{"compound": "Al at the (310)[001] Σ5 STGB of bcc W", "system": "substituted for W, areal solute concentration 6.3 atoms/nm²", "method": "LAK + Landauer transport", "remark": "the same calculation in r2SCAN missed its lab check on pure metals' clean boundaries; the solute changed the boundary's structure; may not be converged", "impurity-induced excess boundary resistance (resistance × area) [fΩ m²]": 1.19, "RA [fΩ m²]": 2.48, "average reflection probability R [%]": 65.5, "area-normalized Landauer conductance [×10¹⁵ S/m²]": 0.2642}
{"compound": "Ti impurity at the fcc Ir Σ9 (114)[1-10] symmetric tilt GB", "system": "substituted for Ir, areal solute concentration 3.19 atoms/nm²", "method": "PBEsol+SOC + Landauer transport", "remark": "the same calculation in r2SCAN missed its lab check on pure metals' clean boundaries; a lower structure may exist; may not be converged", "impurity-induced excess boundary resistance (resistance × area) [fΩ m²]": 0.194, "RA [fΩ m²]": 0.778, "average reflection probability R [%]": 60.3, "area-normalized Landauer conductance [×10¹⁵ S/m²]": 0.7744}
{"compound": "F at the Σ3 (112)[1-10] symmetric tilt grain boundary in fcc Cu", "system": "substituting for Cu, 3.19 solute atoms per nm²", "method": "r²SCAN + Landauer transport", "remark": "this method missed its lab check on pure metals' clean boundaries; the solute changed the boundary's structure; may not be converged", "impurity-induced excess boundary resistance (resistance × area) [fΩ m²]": 0.407, "RA [fΩ m²]": 0.512, "average reflection probability R [%]": 36.6, "area-normalized Landauer conductance [×10¹⁵ S/m²]": 0.7147}